Calculated properties

* C₃ScTiW₂ (Cm, monoclinic): r2SCAN permittivity at 633 nm (ε1) 7.1, permittivity at 633 nm (ε2) 19